Q: What does MGGAC give for a (110)-oriented surface of cubic magnesium germanide (9.0 Å thick film)?
A: The CBM depth below vacuum is 3.00 eV.

Q: What does DFT (LDA) give for Nb_Ta in Ga1 Mn2 Ta1 (No. 225) (1 out of 8)?
A: The N(E) within ~0.4 eV of EF is 0.923 states/eV per atom, the electron spin polarization in an energy window around EF is -63.63 %, the total spin magnetic moment of the cell is 15.9 Bohr magnetons and the largest local spin magnetic moment μ_spin is 1.161 Bohr magnetons.

Q: What does hybrid DFT (HSE06) give for Ga_Al (12-fold site) in Al5 Ca1 Rh1 (No. 123) (1 out of 20)?
A: The substitution energy E_sub is -0.20 eV.

Q: What does r2SCAN+rVV10 give for Pt_i (q = 0) in Pd3 Pt1 Se8 (No. 12) (pure-element reservoirs, 36-atom supercell)?
A: The E_form is 0.28 eV.

Q: What does DFT-PBEsol give for Zr substituting for Ti in NiCr2TiO6 (R3) (1 in 4)?
A: The substitution energy E_sub is -0.21 eV.

Task: estimate the DFT-PBEsol result for a (110)-oriented surface of Cr1 Ir1 (No. 123) (13.1 Å thick film) (remark: doubtful: the cells may be in different spin or electronic states, so their differences needn't come from the stated change).
Answer: γ_surf 3.40 J/m^2

Task: estimate the DFT (r2SCAN) result for V_K (q = 0) (site 1 of 3) in Bi1 K3 O4 (No. 2) (periodic cell with 32 atoms).
Answer: total spin magnetic moment of the cell 1 Bohr magnetons and largest local spin magnetic moment μ_spin 0.574 Bohr magnetons

Q: What does r2SCAN+SOC give for Bi_Sc in scandium monotelluride (No. 194) (1 out of 16) (remark: doubtful: it includes the strain energy of another functional's geometry)?
A: The substitution energy E_sub is 3.65 eV.